Computed values

Crystal, Symmetry, System, Theory, Result, observed
Rb2Ge2Cl3Br3, P-4m2, -, PET-OMAD-S (machine-learned potential), cell volume per atom 30.0 Å³/atom, -
Sn3SSeTe, P3m1, -, DFT-PBEsol, cell volume per atom 26.8 Å³/atom, -
Sc2GaAlO6, P-6m2, uniaxial strain ε = -0.8% along [0001], SevenNet-l3i5 (machine-learned potential), cell volume per atom 10.9 Å³/atom, -
GaSb, I-4m2, at 1.5 GPa, WC, theoretical bandgap 0.00 eV, "GaSb (phase not stated) at ambient pressure: band gap 0.7 eV (single crystal, 298 K, E0 transition, optical measurement)"
Ti2NbN3, P-3m1, -, rSCAN, density of states within about 0.2 eV of the Fermi energy 0.464 states/eV per atom, -
LaYCr2O6, R3, at a pressure of 2.5 GPa, DFT-PBE, maximum site-projected spin moment 2.513 μB, -
BaSrNb2O6, P4/mmm, -, MACE-MPA-0 (machine-learned potential), lowest zone-centre optic mode frequency (negative when imaginary) 46.91 cm-1, -
Pb3Si3C4Ge2, P3m1, uniaxial strain ε = -1% along [1-100], DFT (LDA), theoretical bandgap 0.00 eV, -